Simulation summary

(101) surface of α-cristobalite SiO2 with 4.9 Q³ silanols/nm², band of the wag of NH2 bonded to N and Ru (mixed with the N-N stretch of NH2 bonded to N and Ru; skeletal bend at Ru bonded to two N and two O; one mode per cell) at the reacting site after the step O-Ru(EtCp)* + N2H4 → O-Ru(NHNH2)* + EtCpH (earlier: Ru(EtCp)(dmpd) binds at O-H and loses dmpd as Hdmpd; dmpd = 2,4-dimethylpentadienyl), cell area 1.6 nm² by PBEsol (remark: not checked against measurements; the product may have lower forms) → infrared intensity I⊥ (per cell, field perpendicular to the surface plane) 12 km/mol